First-principles data

HfVO4 (F222) by TPSS (remark: doubtful: the cells may be in different spin or electronic states, so their differences needn't come from the stated change) → density of states within about 0.4 eV of the Fermi level 0.379 states/eV per atom, spin polarisation near the Fermi level 95.13 %, largest spin moment on one atom 1.004 μB
GaInO3 (R-3), (0001) slab, slab thickness = 9.4 Å by MACE-MPA-0 (machine-learned potential) → surface energy 1.16 J/m²
HfNiSi (F-43m), (110) slab, slab thickness = 8.1 Å by PET-OMat-S (machine-learned potential) → surface energy 2.22 J/m²
Ge3SnSi2N8 (Pm) by r2SCAN (remark: doubtful) → hole mass (harmonic mean over directions) 1.860 m_e
AgAlTe2 (P3m1) by PBEsol (remark: without LO-TO splitting) → highest zone-center phonon 346 cm⁻¹
GaAlIn2O6 (R3) by PBEsol → volume 10.6 Å³ per atom
Ta3Nb2 (C2/m), (001) slab, slab thickness = 5.1 Å by MACE-MPA-0 (machine-learned potential) → surface energy 2.27 J/m²
Mo4S3Se5 (P3m1), P substituting for S (P(S)) (site 1 of 3), 1-in-9 replacement by MACE-MPA-0+D3(BJ) (machine-learned potential) → substitution energy 1.47 eV
NiCuAl3 (P3m1), Si substituting for Al (Si(Al)) (next to 6 Al, 2 Cu and 3 Ni), 1-in-18 replacement by PBE → substitution energy 0.52 eV
BiSbSe3 (R3m), atomically thin sheet, thickness 1 layer by PBE+D3(BJ) → formation energy -0.26 eV per atom
wurtzite GaAs (P63mc), neutral Li interstitial, 36-atom cell by LDA → largest shift of a host atom 0.105 Å
Ti2AgIn (P4mm) by revPBE (remark: doubtful: it includes the strain energy of another functional's geometry) → formation energy 0.07 eV per atom
MgZnO2 (Cmmm), neutral interstitial Li atom (Li(i)), pure-element reservoirs, 32-atom supercell by SevenNet-l3i5+D3(BJ) (machine-learned potential) → formation energy -0.51 eV
LiF2H (R-3m) by PBE → theoretical widest gap near the Fermi level 8.048 eV, theoretical gap between filled and empty levels 8.048 eV
InAlN2 (P3m1) by HSE06@PBE → theoretical smallest direct gap 1.720 eV; vs expt.: Al0.5In0.5N (alloy, wurtzite, P63mc): optical gap = 2.56 eV (film, sputtered on sapphire, degenerate n-type 10^20-10^21 cm-3, Burstein-Moss shifted)
CaF2-type CoSi2, Cu substituting for Co (Cu(Co)), 1-in-8 replacement by AM05 (remark: doubtful: it includes the strain energy of another functional's geometry) → substitution energy 1.50 eV
GaAl2P2As (Imm2) by HSE06@PBE → theoretical widest gap near the Fermi level 2.096 eV, theoretical gap between filled and empty levels 2.096 eV
wurtzite AlAs (P63mc) by PBE → lattice constant a 4.047 Å, lattice constant c 6.651 Å, density 3.587 g/cm³, mean distance to the nearest neighbour 2.481 Å, shortest distance between two atoms 2.481 Å; vs expt.: AlAs (zincblende, F-43m): density = 3.717 g/cm³ (300 K)
HfGeW2O10 (Pmm2) by rVV10 (remark: doubtful: the gap is so narrow that the bands may be inverted) → hole mass (harmonic mean over directions) 2.708 m_e
CdPbO2 (P21/m), (010) slab, slab thickness = 8.0 Å by PBE → ionization energy 5.10 eV
Sn4Hf3GeN8 (Pm) by optB88-vdW → hole mass (harmonic mean over directions) 0.749 m_e, energy of mixing from SnGeN2 and SnHfN2 in the Ima2 structure 0.795 meV/atom
Al2NP (Pmn21) by LDA (remark: doubtful: the gap is so narrow that the bands may be inverted) → hole mass (harmonic mean over directions) 0.353 m_e
SnGe2S4O2 (P1) by PW91 → theoretical band gap 1.45 eV
Hf (P6/mmm) by PBE → density of states within about 0.4 eV of the Fermi level 0.887 states/eV per atom
HfTiSe2Te2 (P2/m), atomically thin sheet, 2L by PBE (remark: doubtful: the k-mesh, or the interpolation on it, may be too coarse) → density of states within about 0.2 eV of the Fermi level 0.258 states/eV per atom
Si5C4Ge (Cm), Ga substituting for Si (Ga(Si)) (site 2 of 5), 1-in-15 replacement by SevenNet-0 (machine-learned potential) → substitution energy 0.68 eV
Ti4CN3 (P4/mmm), B substituting for N (B(N)) (site 2 of 2), 1-in-12 replacement by MACE-MPA-0 (machine-learned potential) → substitution energy 2.59 eV
Mg6Al2ScGaO12 (Pm) by MACE-MPA-0 (machine-learned potential) → transverse speed of sound in a polycrystal 3.299 km/s, elastic Debye temperature 490.4 K
In7AlN8 (Pm), Y substituting for In (Y(In)) (site 2 of 7), 1-in-14 replacement by PBE → lattice constant a 6.132 Å, lattice constant b 3.533 Å, lattice constant c 11.43 Å, mean distance from the doped site to its 4 nearest neighbours 2.225 Å, change in volume per atom 0.896 %
WTi3Se5Te3 (P3m1) by rVV10 → density of states within about 0.4 eV of the Fermi level 0.564 states/eV per atom
SnSiO4 (P21/c), (010) slab, slab thickness = 6.8 Å by HSE06 → theoretical band gap 3.77 eV
InGaAs2 (P3m1), neutral vacant As site (Va(As)) (next to 4 In), pure-element reservoirs, 32-atom supercell by LDA (remark: doubtful: it includes the strain energy of another functional's geometry) → formation energy 2.44 eV